Computed values

## Cd3Br4Cl2 (space group #2), two-dimensional crystal, 2 layers
PBEsol+D3 results
electron affinity: 4.19 eV

## silicon-XII(10-10) slab, 3.4 Å film, hydrogen-capped
PET-OMat-S (machine-learned potential) results
surface energy γ relative to the bulk crystal and gas-phase H2: -0.051 J m⁻²

## vacancy-ordered double perovskite rubidium hexachlorotitanate(111) slab, 17.1 Å film
DFT (LDA) results
ionization energy: 6.81 eV

## InGa2SbAs2 (space group P3m1), (11-20) surface, 6.4 Å film
DFT-HSE06 results
electron affinity: 4.35 eV

## MnP-type platinum monogermanide(001) slab, 6.1 Å film
DFT-PBE results
workfunction: 4.61 eV

## InAlP2(11-20) slab (space group #156), 6.0 Å film
DFT-PBEsol results
ionization energy: 5.61 eV

## Ga5P2As3(100) slab (space group #44), 5.9 Å film
DFT-PBEsol results
E_surf: 0.81 J m⁻²

## Pb5S2Se3 (space group #12)
DFT-PBE results
calculated largest spacing between adjacent energy levels near the Fermi level: 0.444 eV
calculated energy of the lowest unoccupied state relative to the highest occupied state: 0.444 eV

## HfZr3 (space group P63/mmc), Na substituting for Zr, 16.7% Na
DFT (LDA) results
density of states N(E) averaged over approximately EF ± 0.4 eV: 1.104 states/eV per atom

## BeAlB, (110) film, about 9 Å thick, with Zn for the outermost Al
DFT-PBE results
calculated band-gap energy: 0.00 eV

## α-tantalum(110) slab, 13.9 Å film
DFT-PBEsol results
density of states N(E) averaged over approximately EF ± 0.2 eV: 1.238 states/eV per atom

## CdAlGaS4 (space group #3), Sb substitutional on Cd (site 2 of 2), 1 in 4
DFT-PBE results
ΔE_sub: 2.69 eV

## Ni4AgCuSn2 (space group #123), Sb substitutional on Sn (14-fold site), 12.5% Sb
DFT-PBE results
a-axis lattice constant: 4.235 angstrom
c-axis length: 6.321 angstrom
avg. dopant–NN distance (14 neighbors): 2.842 angstrom
atomic volume change ΔΩ/Ω0: 0.094 %

## HfNi4As2(001) slab (space group #136), 9.4 Å film
DFT-PBEsol results
density of states N(E) averaged over approximately EF ± 0.2 eV: 0.814 states/eV per atom

## TlGaGe2Te2 (space group R3m)
PBE+D3(BJ) results
a-axis lattice constant: 4.161 angstrom
c-axis length: 35.37 angstrom

## HfZrO4 (space group P21), (100) surface, 5.0 Å film
DFT-PBEsol results
ionization energy: 7.37 eV

## HPbOBr (space group Pnma), (100) surface, 7.3 Å film
PET-OMAD-S (machine-learned potential) results
E_surf: 0.30 J m⁻²

## potassium lutetium sulfide (KLuS2) (space group #12), P substitutional on S, under -1.5% of biaxial strain in the (10-10) plane, 1 in 18
DFT-PBEsol results
ΔE_sub: 3.40 eV

## TaNbW12 (space group #65)
PET-MAD-S 1.6 (machine-learned potential) results
Voigt–Reuss–Hill shear modulus: 112.7 GPa
Hill-averaged Young's modulus: 288.1 GPa
maximum zone-centre phonon frequency ω_max of the modelled cell: 220.6 cm-1
formation energy referenced to the I4/mmm phases of TaW6 and NbW6: -0.554 meV per atom

## TaGe2 (space group P6222)
r²SCAN+rVV10 results
density of states N(E) averaged over approximately EF ± 0.2 eV: 0.358 states/eV per atom

## Ga4Al2As3P3 (space group #1)
PBEsol+D3 results
CBM effective mass: 0.19 m₀

## VMoPt4 (space group C2/m)
DFT (LDA) results
remark: doubtful: it includes the strain energy of another functional's geometry
E_f: -0.47 eV per atom

## SiGe (space group Pmc21), neutral Si vacancy (next to 3 Ge and 1 Si), 24-atom cell
DFT (LDA) results
net spin magnetic moment per cell: 0.000 Bohr magnetons
max. atomic spin moment ms: 0.000 Bohr magnetons

## Sc4PdPt3Sb4 (space group P-43m)
MACE-MPA-0 (machine-learned potential) results
cell volume per atom: 21.6 Å3/atom